Simulation summary

formula  space group  system  theory  remark  strain normal to the (0001) plane [%]
beta-Ge3N4  -  biaxial ε_∥ = +2%, (0001) plane  PBE  -  -0.780
ordered In0.5Ga0.5Se  R3m  biaxial ε_∥ = -2.4%, (0001) plane  PBE+D3(BJ)  -  1.536
HfWN2  P-6  biaxial ε_∥ = -1.5%, (0001) plane  PBE  -  0.772
TaMnB4  R3m  biaxial ε_∥ = +1%, (0001) plane  PBEsol  -  -0.526
Y2InGaO6  P-6m2  biaxial ε_∥ = +3%, (0001) plane  PBEsol  -  -3.426
Hf5NbC3N3  P3m1  biaxial ε_∥ = +1%, (0001) plane  PBE  -  -0.658
hexagonal LaCl3  -  biaxial ε_∥ = -0.8%, (0001) plane  PBEsol  -  0.676
TiSnS4  P-3m1  +1.2% biaxial strain in the (0001) plane  PBE+D3(BJ)  -  -0.765
GeBi4Te7  P-3m1  biaxial ε_∥ = +3%, (0001) plane  rev-vdW-DF2  -  -3.275
CdZnSn2O6  R3  biaxial ε_∥ = -0.5%, (0001) plane  PBE  -  0.456
rhombohedral double perovskite Ba2BiTaO6  -  biaxial ε_∥ = -3%, (0001) plane  PBE  -  3.643
AgCuAl3  P3m1  biaxial ε_∥ = -0.8%, (0001) plane  PBEsol  -  0.654
ordered Mg0.5Cd0.5Te  P3m1  biaxial ε_∥ = +1.5%, (0001) plane  PBEsol  -  -1.260
Ru4Co  R-3m  +1.2% biaxial strain in the (0001) plane  PBE  -  -0.571
Fe3Co4Ni2Si3  P-3m1  biaxial ε_∥ = -2%, (0001) plane  PBE  -  1.936
dolomite-type MgCdC2O6  -  biaxial ε_∥ = -1.5%, (0001) plane  PBE  -  1.704
ordered CdI1.5Cl0.5  R-3m  biaxial ε_∥ = -0.8%, (0001) plane  PBE+D3(BJ)  -  0.618
Sc2InGa2N5  R-3m  biaxial ε_∥ = +2.25%, (0001) plane  PBE  -  -0.954
wurtzite MgTe  -  biaxial ε_∥ = +1.5%, (0001) plane  PBE  -  -1.235
CdZnAsI  R3m  biaxial ε_∥ = -3%, (0001) plane  PBEsol  -  2.192
Hg2PBr  R3m  -1.5% biaxial strain in the (0001) plane  PBE+D3(BJ)  -  0.898
ScBi2FeO6  R3  +1.5% biaxial strain in the (0001) plane  PBEsol  not the ground state  -1.170
Nb2CN  R-3m  biaxial ε_∥ = +3.6%, (0001) plane  LDA  -  -3.231
Li2TaNbO6  R3  -1% biaxial strain in the (0001) plane  PBE  -  0.591